Calculated properties

## rhombohedral RuSrBa2O6 in R-3, no. 148
DFT (PBEsol) results
remark: not the ground state
density of states within about 0.2 eV of the Fermi level: 0.551 states/eV per atom
spin polarisation near the Fermi level: 89.99 %
elastic constant C11: 140.3 GPa
elastic constant C12: 110.3 GPa
elastic constant C13: 84.11 GPa
elastic constant C33: 154.1 GPa

## monoclinic AlGa2InN2As2 in Pm, no. 6
DFT (PBEsol) results
formation energy: -0.18 eV/atom

## NiSi in P4/nmm
RPA@r2SCAN results
formation energy: -0.33 eV/atom
measured: NiSi (Pnma): formation enthalpy -85.3 kJ/mol, or -0.442 eV/atom (298 K)

## Rb2TeSOF4 in Cm
r2SCAN+D4 results
static dielectric constant: 7.0

## orthorhombic WNbZr in Imma, no. 74
optB86b-vdW results
density of states within about 0.4 eV of the Fermi level: 1.103 states/eV per atom

## orthorhombic CuPtPTe2 in Cmc2_1, no. 36
AM05 results
density of states within about 0.2 eV of the Fermi level: 0.242 states/eV per atom

## c-indium sesquioxide, (111)-plane biaxial strain: +1.5%
r2SCAN meta-GGA results
energy relative to the unstrained cell: 4.577 meV/atom
mean in-plane stress, positive in tension: 3.679 GPa

## chalcopyrite SnCdSb2
PET-MAD-S 1.6+D3(BJ) (machine-learned potential) results
lowest optical phonon at the zone centre (negative if imaginary): 36.13 cm⁻¹

## tetragonal CuAuYSi2 in I-4m2, no. 119
PET-OMAD-S (machine-learned potential) results
shear modulus (Hill average): 57.97 GPa
Young's modulus (Hill average): 150.0 GPa
elastic constant C11: 193.5 GPa
elastic constant C12: 59.21 GPa
elastic constant C13: 95.16 GPa
elastic constant C33: 213.5 GPa

## hexagonal ordered Si0.5Ge0.5 in P6_3/mmc, no. 194
DFT (PBEsol) results
density of states within about 0.2 eV of the Fermi level: 0.367 states/eV per atom
mean Fermi velocity: 11.03 10⁵ m/s
energy relative to the zinc blende structure: 261.4 meV/atom

## rhombohedral Mg2BaAs2O8 in R-3, no. 148, external pressure of 1.5 GPa
r2SCAN meta-GGA results
lattice constant a: 4.991 Å
lattice constant c: 22.91 Å
density: 4.674 g/cm³
mean distance to the nearest neighbour: 1.836 Å
shortest distance from Mg to its first shell of neighbours: 2.048 Å
longest distance from Mg to its first shell of neighbours: 2.075 Å

## hexagonal ScRbPH in P6_3mc, no. 186
r2SCAN meta-GGA results
lowest optical phonon at the zone centre (negative if imaginary): 52.73 cm⁻¹
mean electronic relative permittivity: 4.638
long-wavelength refractive index (mean over directions): 2.154
birefringence (extraordinary less ordinary index): -0.382

## hexagonal LaKSe2 in P6_3/mmc, no. 194
r2SCAN meta-GGA results
electron effective mass: 0.70 m_e

## hexagonal MoTi2S4Se2 in P-6m2, no. 187
optB86b-vdW results
remark: doubtful: it includes the strain energy of another functional's geometry
formation energy: -1.11 eV/atom

## orthorhombic ZrSc2N3 in Immm, no. 71, -1.5% [010] uniaxial strain
HSE06 hybrid DFT results
lowest optical phonon at the zone centre (negative if imaginary): 219.1 cm⁻¹

## monoclinic B2Al2PAs3 in Cm, no. 8
r2SCAN meta-GGA results
remark: without LO-TO splitting
highest zone-center phonon: 659 cm-1

## tetragonal silver aluminum diselenide (AgAlSe2) in P4_2/m, no. 84
DFT (PBEsol) results
remark: doubtful
mean lattice thermal conductivity at 300 K: 1.275 W/(m K)
lattice thermal conductivity across the c axis at 300 K: 0.584 W/(m K)
lattice thermal conductivity along the c axis at 300 K: 2.657 W/(m K)
mean lattice thermal conductivity at 300 K with a single isotope of each element: 1.287 W/(m K)

## hexagonal GaZr2 in P6_3/mmc, no. 194
r2SCAN meta-GGA results
lowest optical phonon at the zone centre (negative if imaginary): 103.3 cm⁻¹
resistivity from phonons at 300 K (in the basal plane): 87.50 μΩ cm
resistivity from phonons at 300 K (along c): 38.08 μΩ cm
electron-phonon coupling constant λ: 0.902
electrons' mean free path at 300 K: 2.142 nm

## scheelite-type calcium molybdenum oxide in I4_1/a, no. 88, -1.5% [110] uniaxial strain
DFT (PBEsol) results
lowest optical phonon at the zone centre (negative if imaginary): 102.3 cm⁻¹

## Pt7Pd in Fm-3m
PET-OMat-S (machine-learned potential) results
remark: without LO-TO splitting
highest zone-center phonon: 200 cm-1

## hexagonal TiScN in P-6m2, no. 187
DFT-LDA results
volume: 13.2 Å³/atom

## monoclinic Sn2Li2AgCsS4 in Cm, no. 8, in the CsKLi2Sn2S4 lattice
MACE-MPA-0 (machine-learned potential) results
remark: without LO-TO splitting
highest zone-center phonon: 460 cm-1

## rhombohedral ScYSb2 in R-3m, no. 166
r2SCAN meta-GGA results
bulk modulus: 67 GPa

## tetragonal Mo2V in I4/mmm, no. 139
RPA@r2SCAN results
formation energy: -0.11 eV/atom

## tetragonal GaZn2Y3 in P4/mmm, no. 123
rev-vdW-DF2 results
density of states within about 0.2 eV of the Fermi level: 0.904 states/eV per atom

## rhombohedral Zn4CdSe4Te in R3m, no. 160
r2SCAN meta-GGA results
lattice constant a: 4.113 Å
lattice constant c: 51.13 Å
density: 5.436 g/cm³
mean distance to the nearest neighbour: 2.496 Å
shortest distance from Te to its first shell of neighbours: 2.629 Å
longest distance from Te to its first shell of neighbours: 2.738 Å

## orthorhombic AlB3P2As2 in Cmm2, no. 35
r2SCAN meta-GGA results
calculated band gap: 0.81 eV

## Sr3SiO in Imma
mTASK results
electron effective mass: 0.21 m_e

## orthorhombic barium tin tetrafluoride (BaSnF4) in Amm2, no. 38
r2SCAN+rVV10 results
calculated smallest direct gap: 4.543 eV

## trigonal ZnBaAsH in P3m1, no. 156
r2SCAN meta-GGA results
volume: 20.6 Å³/atom

## monoclinic WLuSr2O6 in C2/m, no. 12
MS-B86bl results
volume: 14.0 Å³/atom

## orthorhombic CuYSSe in Cmm2, no. 35
r2SCAN meta-GGA results
electron effective mass: 0.36 m_e